Relaxed structures from a DFT study of these cases:
- Cu in place of one Al atom in the top plane of the Al-terminated NiAl(100) surface
- Cu in place of one Al atom 2.9 Å below the Al-terminated NiAl(100) surface
- Cu in place of one Al atom 5.7 Å below the Al-terminated NiAl(100) surface

They can include metastable forms, forms that only their symmetry keeps from distorting, and reference structures, such as a clean host or a free molecule. Many lattices were held, and may come from another functional. Learned potentials proposed many of the starting structures, and made any amorphous part.

A slab (39 Al, 1 Cu and 32 Ni atoms), relaxed in rev-vdW-DF2 with the first 24 atoms held:
72
Lattice="8.1419 0 0 0 8.1419 0 0 0 25" pbc="T T F"
Al 2.035 0 5.5
Al 6.106 0 5.5
Al 0 2.035 5.5
Al 4.071 2.035 5.5
Al 2.035 4.071 5.5
Al 6.106 4.071 5.5
Al 0 6.106 5.5
Al 4.071 6.106 5.5
Ni 0 0 6.939
Ni 4.071 0 6.939
Ni 2.035 2.035 6.939
Ni 6.106 2.035 6.939
Ni 0 4.071 6.939
Ni 4.071 4.071 6.939
Ni 2.035 6.106 6.939
Ni 6.106 6.106 6.939
Al 2.035 0 8.379
Al 6.106 0 8.379
Al 0 2.035 8.379
Al 4.071 2.035 8.379
Al 2.035 4.071 8.379
Al 6.106 4.071 8.379
Al 0 6.106 8.379
Al 4.071 6.106 8.379
Ni 2.032 2.035 9.834
Ni 6.11 2.035 9.834
Ni 0 4.073 9.838
Ni 4.071 4.075 9.834
Ni 2.034 6.106 9.838
Ni 6.108 6.106 9.838
Ni 0 8.14 9.838
Ni 4.071 8.138 9.834
Al 4.071 2.035 11.246
Al 0 2.035 11.262
Al 2.032 4.075 11.259
Al 6.11 4.075 11.259
Al 0 6.106 11.269
Al 4.071 6.106 11.262
Al 2.031 8.138 11.259
Al 6.11 8.137 11.259
Ni 4.071 0.009 12.665
Ni 2.044 2.035 12.664
Ni 6.097 2.035 12.664
Ni 0 4.074 12.696
Ni 4.071 4.062 12.665
Ni 2.032 6.106 12.697
Ni 6.109 6.106 12.697
Ni 0 8.139 12.696
Al 2.053 0.019 14.13
Al 6.088 0.019 14.131
Al -0.001 2.035 14.127
Al 4.071 2.036 14.139
Al 2.053 4.052 14.13
Al 6.089 4.052 14.13
Al 4.071 6.107 14.127
Al 0 6.106 14.176
Ni 0 0.045 15.566
Ni 0 4.022 15.567
Ni 2.081 6.106 15.566
Ni 6.059 6.106 15.566
Ni 4.07 0.011 15.677
Ni 2.045 2.035 15.676
Ni 6.096 2.035 15.678
Ni 4.071 4.063 15.675
Cu 8.141 6.105 16.935
Al 0 2.034 16.99
Al 4.07 2.037 16.992
Al 1.966 4.141 16.968
Al 6.177 4.142 16.968
Al 4.07 6.107 16.99
Al 1.965 8.071 16.968
Al 6.176 8.07 16.968

A slab (39 Al, 1 Cu and 32 Ni atoms), relaxed in rev-vdW-DF2 with the first 24 atoms held:
72
Lattice="8.1419 0 0 0 8.1419 0 0 0 25" pbc="T T F"
Al 2.035 0 5.5
Al 6.106 0 5.5
Al 0 2.035 5.5
Al 4.071 2.035 5.5
Al 2.035 4.071 5.5
Al 6.106 4.071 5.5
Al 0 6.106 5.5
Al 4.071 6.106 5.5
Ni 0 0 6.939
Ni 4.071 0 6.939
Ni 2.035 2.035 6.939
Ni 6.106 2.035 6.939
Ni 0 4.071 6.939
Ni 4.071 4.071 6.939
Ni 2.035 6.106 6.939
Ni 6.106 6.106 6.939
Al 2.035 0 8.379
Al 6.106 0 8.379
Al 0 2.035 8.379
Al 4.071 2.035 8.379
Al 2.035 4.071 8.379
Al 6.106 4.071 8.379
Al 0 6.106 8.379
Al 4.071 6.106 8.379
Ni 0 0.007 9.837
Ni 2.029 2.035 9.837
Ni 6.114 2.035 9.837
Ni 0 4.064 9.837
Ni 4.071 4.073 9.835
Ni 2.037 6.106 9.835
Ni 6.104 6.106 9.835
Ni 4.071 8.14 9.835
Al 0.001 2.036 11.304
Al 4.073 2.035 11.252
Al 2.039 4.075 11.257
Al 6.103 4.074 11.257
Al 4.071 6.106 11.264
Al 8.141 6.107 11.252
Al 2.039 8.138 11.257
Al 6.103 8.138 11.257
Ni 2.065 2.035 12.649
Ni 4.071 0.002 12.689
Ni 6.08 2.035 12.651
Ni 0 4.099 12.65
Ni 4.071 4.068 12.689
Ni 2.032 6.106 12.69
Ni 6.108 6.106 12.689
Ni 0 8.114 12.651
Al 1.984 0.052 14.131
Al 6.157 0.051 14.131
Al 4.072 2.035 14.127
Al 1.984 4.018 14.131
Al 6.158 4.019 14.131
Al 4.07 6.106 14.114
Al 8.141 6.106 14.127
Cu 0.003 2.036 14.159
Ni 4.071 4.081 15.571
Ni 2.045 6.106 15.57
Ni 6.094 6.106 15.571
Ni 4.071 8.131 15.572
Ni 2.108 2.035 15.691
Ni 6.04 2.035 15.688
Ni 8.141 4.141 15.689
Ni 8.141 8.072 15.687
Al 0.002 2.035 16.814
Al 4.073 2.035 17.021
Al 2.063 4.1 16.979
Al 6.078 4.1 16.98
Al 4.069 6.106 16.983
Al 8.141 6.107 17.021
Al 2.063 8.112 16.979
Al 6.078 8.112 16.98

A slab (39 Al, 1 Cu and 32 Ni atoms), relaxed in rev-vdW-DF2 with the first 24 atoms held:
72
Lattice="8.1419 0 0 0 8.1419 0 0 0 25" pbc="T T F"
Al 2.035 0 5.5
Al 6.106 0 5.5
Al 0 2.035 5.5
Al 4.071 2.035 5.5
Al 2.035 4.071 5.5
Al 6.106 4.071 5.5
Al 0 6.106 5.5
Al 4.071 6.106 5.5
Ni 0 0 6.939
Ni 4.071 0 6.939
Ni 2.035 2.035 6.939
Ni 6.106 2.035 6.939
Ni 0 4.071 6.939
Ni 4.071 4.071 6.939
Ni 2.035 6.106 6.939
Ni 6.106 6.106 6.939
Al 2.035 0 8.379
Al 6.106 0 8.379
Al 0 2.035 8.379
Al 4.071 2.035 8.379
Al 2.035 4.071 8.379
Al 6.106 4.071 8.379
Al 0 6.106 8.379
Al 4.071 6.106 8.379
Ni 0.017 0 9.81
Ni 4.054 0 9.811
Ni 2.035 2.037 9.841
Ni 6.106 2.052 9.811
Ni 0.002 4.071 9.841
Ni 4.069 4.071 9.841
Ni 2.035 6.104 9.841
Ni 6.106 6.09 9.811
Al 2.035 0 11.249
Al 2.035 4.071 11.25
Al 6.106 4.071 11.249
Cu 6.106 0 11.257
Al 4.104 2.002 11.252
Al 8.109 2.002 11.252
Al 4.104 6.14 11.252
Al 8.109 6.14 11.252
Ni 0.03 0 12.694
Ni 4.041 0 12.694
Ni 2.035 2.04 12.659
Ni 6.107 2.065 12.694
Ni 0.005 4.071 12.659
Ni 4.066 4.071 12.659
Ni 2.035 6.101 12.659
Ni 6.106 6.077 12.693
Al 6.106 0 14.069
Al 0.009 2.045 14.123
Al 4.062 2.044 14.123
Al 2.035 4.07 14.125
Al 6.107 4.071 14.122
Al 0.009 6.097 14.123
Al 4.061 6.097 14.123
Al 2.035 8.141 14.122
Ni 4.076 -0.001 15.589
Ni 8.136 0 15.588
Ni 2.036 2.034 15.63
Ni 6.107 2.031 15.588
Ni 0 4.071 15.632
Ni 4.071 4.07 15.63
Ni 2.035 6.105 15.632
Ni 6.106 6.112 15.588
Al 2.035 -0.001 16.972
Al 6.106 0.001 16.965
Al 4.082 2.024 16.976
Al 8.131 2.024 16.976
Al 2.036 4.07 16.983
Al 6.107 4.071 16.972
Al 4.082 6.117 16.976
Al 8.13 6.118 16.976
